Calculated properties

Q: What does r²SCAN give for the 121Sb Mössbauer parameters of tetragonal LaMnSbO (P4/nmm)?
A: The isomer shift against InSb (Sb) is 1.31 mm/s, the quadrupole coupling (Sb) is 1.35 mm/s, the field gradient Vzz (Sb) is -3.08 ×10²¹ V/m² and the field gradient's asymmetry (Sb) is 0.00.

Q: What does r²SCAN give for the 121Sb Mössbauer parameters of tetragonal La5Ga2Sb (I4/mcm)?
A: The isomer shift against InSb (Sb) is 1.47 mm/s, the quadrupole coupling (Sb) is 1.45 mm/s, the field gradient Vzz (Sb) is -3.30 ×10²¹ V/m² and the field gradient's asymmetry (Sb) is 0.00.

Task: estimate the r²SCAN result for the 121Sb Mössbauer parameters of hexagonal HfSb (P63/mmc).
Answer: isomer shift against InSb (Sb) 1.92 mm/s, quadrupole coupling (Sb) -0.85 mm/s, field gradient Vzz (Sb) 1.95 ×10²¹ V/m² and field gradient's asymmetry (Sb) 0.00

Q: What does r²SCAN give for the 121Sb Mössbauer parameters of tetragonal Ba4SnSb (I41/amd)?
A: The isomer shift against InSb (Sb) is 1.29 mm/s, the quadrupole coupling (Sb) is 0.16 mm/s, the field gradient Vzz (Sb) is -0.36 ×10²¹ V/m² and the field gradient's asymmetry (Sb) is 0.00.

Task: estimate the r2SCAN+rVV10 result for the 121Sb Mössbauer spectrum of Rb2CdGaSb2 (Ibam).
Answer: isomer shift against InSb (Sb) 0.26 mm/s, quadrupole coupling (Sb) 4.40 mm/s, field gradient Vzz (Sb) -10.0 ×10²¹ V/m² and field gradient's asymmetry (Sb) 0.49

Q: What does r2SCAN+rVV10 give for the 121Sb Mössbauer parameters of orthorhombic Cs2KAlSb2 (Ibam)?
A: The isomer shift against InSb (Sb) is 0.90 mm/s, the quadrupole coupling (Sb) is 7.98 mm/s, the field gradient Vzz (Sb) is -18.2 ×10²¹ V/m² and the field gradient's asymmetry (Sb) is 0.26.

Task: estimate the r²SCAN result for the 121Sb Mössbauer parameters of hexagonal Hf2Zr3Sb3 (P63/mcm).
Answer: isomer shift against InSb (Sb) 2.29 mm/s, quadrupole coupling (Sb) -2.98 mm/s, field gradient Vzz (Sb) 6.79 ×10²¹ V/m² and field gradient's asymmetry (Sb) 0.45

Task: estimate the r2SCAN+rVV10 result for the 121Sb Mössbauer spectrum of PbSbF7 (P-1).
Answer: isomer shift against InSb (Sb) 10.00 mm/s, quadrupole coupling (Sb) -0.89 mm/s, field gradient Vzz (Sb) 2.02 ×10²¹ V/m² and field gradient's asymmetry (Sb) 0.16

Q: What does r2SCAN+rVV10 give for the 121Sb Mössbauer parameters of orthorhombic Y4SbSe2 (Cmcm)?
A: The isomer shift against InSb (Sb) is 1.57 mm/s, the quadrupole coupling (Sb) is -6.19 mm/s, the field gradient Vzz (Sb) is 14.1 ×10²¹ V/m² and the field gradient's asymmetry (Sb) is 0.90.

Q: What does r²SCAN give for the 121Sb Mössbauer parameters of orthorhombic Bi2CuSbS5 (Cmc21)?
A: The isomer shift against InSb (Sb) is -6.49 mm/s, the quadrupole coupling (Sb) is 4.95 mm/s, the field gradient Vzz (Sb) is -11.3 ×10²¹ V/m² and the field gradient's asymmetry (Sb) is 0.05.

Task: estimate the r²SCAN result for the 121Sb Mössbauer parameters of orthorhombic Sc5Bi2Sb2 (Cmce).
Answer: isomer shift against InSb (Sb) 1.48 mm/s, quadrupole coupling (Sb) -1.89 mm/s, field gradient Vzz (Sb) 4.31 ×10²¹ V/m² and field gradient's asymmetry (Sb) 0.18

Q: What does r²SCAN give for the 121Sb Mössbauer parameters of tetragonal Pd6BiSb (P4/mmm)?
A: The isomer shift against InSb (Sb) is 0.69 mm/s, the quadrupole coupling (Sb) is 0.65 mm/s, the field gradient Vzz (Sb) is -1.47 ×10²¹ V/m² and the field gradient's asymmetry (Sb) is 0.00.

Q: What does r2SCAN+rVV10 give for the 121Sb Mössbauer parameters of monoclinic Tl2MnSb2S6 (C2/m)?
A: The isomer shift against InSb (Sb) is -5.61 mm/s, the quadrupole coupling (Sb) is -0.95 mm/s, the field gradient Vzz (Sb) is 2.16 ×10²¹ V/m² and the field gradient's asymmetry (Sb) is 0.43.

Q: What does r²SCAN give for the 121Sb Mössbauer parameters of monoclinic ScPd8Sb2 (C2/m)?
A: The isomer shift against InSb (Sb) is 0.95 mm/s, the quadrupole coupling (Sb) is 3.79 mm/s, the field gradient Vzz (Sb) is -8.65 ×10²¹ V/m² and the field gradient's asymmetry (Sb) is 0.48.

Q: What does r2SCAN+rVV10 give for the 121Sb Mössbauer parameters of cubic Sr4Sb3 (I-43d)?
A: The isomer shift against InSb (Sb) is 0.99 mm/s, the quadrupole coupling (Sb) is -2.07 mm/s, the field gradient Vzz (Sb) is 4.71 ×10²¹ V/m² and the field gradient's asymmetry (Sb) is 0.00.

Task: estimate the r2SCAN+rVV10 result for the 121Sb Mössbauer parameters of orthorhombic Ra2CdSb2 (Ibam).
Answer: isomer shift against InSb (Sb) 0.83 mm/s, quadrupole coupling (Sb) 6.55 mm/s, field gradient Vzz (Sb) -14.9 ×10²¹ V/m² and field gradient's asymmetry (Sb) 0.31